First-principles data

compound; space group; system; theory; lowest optical phonon at the zone centre (negative if imaginary) [cm⁻¹]; mean electronic relative permittivity; long-wavelength refractive index (mean over directions); birefringence (extraordinary less ordinary index)
Br1 Ca2 H2 I1; P4mm; on the lattice of Sr2H2BrI; r2SCAN+D3(BJ); 57.78; 3.873; 1.968; -0.029